a free-standing (011) film of 5 cation layers cut from polar orthorhombic (Pca21) HfO2 (polar axis c, bare) was studied in LDA on r2SCAN+rVV10 geometries (remark: not checked against measurements), where its bulk energy difference ΔE, parent phase minus monoclinic (P21/c) phase equals 48.6 meV per cation and its ΔE_vac (P+ surface minus P− surface) equals -1.40 eV.

Within PBEsol on r2SCAN+rVV10 geometries, a slab model of the tetragonal ZrO2 (110) surface (P42/nmc, free-standing, 6 cation layers) (orientation given for a 3.6 × 3.6 × 5.2 Å bulk cell, top and bottom each with 1 × (O exchanged for 2 Cl) per 26 Å²) (remark: not checked against measurements) is found to have a bulk energy difference ΔE, parent phase minus monoclinic (P21/c) phase of 78.7 meV per cation.

Within LDA on r2SCAN+rVV10 geometries, an unsupported 8-cation-layer (001) slab cleaved from ferroelectric o-Hf0.5Zr0.5O2 (Pca21) (in-plane cell relaxed, areas from the as-cut cell, no adsorbates, polar axis along [001], Hf and Zr on alternating planes, faces identified by the as-cut polarization) (remark: not checked against measurements) is found to have a bulk energy difference ΔE, parent phase minus monoclinic (P21/c) phase of 43.9 meV per cation.